First-principles data

| formula | system | method | remark | result |
|---|---|---|---|---|
| thermal-mode ALD of CoSi2, step 1 Co(CH2CHCH2)(CO)3, step 2 SiH4, step 3 H2, on the Si-terminated CoSi2(111) growth surface | doses: 10 Pa for 2 s then 100 Pa for 10 s then 100 Pa for 10 s, with 5 s purges | a mean-field microkinetic model on optB88-vdW//rev-vdW-DF2 (worse than guessing on published processes) | this model missed its lab check; growth from the precursor alone may be false; the model has no sink for the precursor's carbon, so any that stays limits growth; no growth of CoSi2, with solid C favoured; that may be false, as this functional puts deposition too far uphill; not yet steady | net Co growth per cycle (100 °C) 0.038 atoms/nm²; net Si growth per cycle (100 °C) 0.077 atoms/nm² |
| CoH(PF3)4/Si2H6 thermal ALD of CoSi (CoH(PF3)4 dosed first) on Co/Si-terminated CoSi(100) | doses: 10 Pa for 2 s then 100 Pa for 10 s, with 5 s purges | a mean-field microkinetic model on RPBE//rev-vdW-DF2 (worse than guessing on published processes) | this model missed its lab check; growth from the precursor alone may be false; no growth of CoSi; that may be false, as this functional puts deposition too far uphill | net Co growth per cycle (100 °C) 0.00 atoms/nm²; net Si growth per cycle (100 °C) 0.00 atoms/nm²; net Co growth per cycle (200 °C) 0.00 atoms/nm²; net Si growth per cycle (200 °C) 0.00 atoms/nm²; net Co growth per cycle (300 °C) 0.00 atoms/nm²; net Si growth per cycle (300 °C) 0.00 atoms/nm² |